Computed values

* beta-Si3N4, Zr-for-Si substitution (ZrSi): DFT-HSE06 distance between Zr and its nearest neighbor N in the -4 charge state 1.92 Å, off-centre displacement of the Zr atom at charge -4 0.58 Å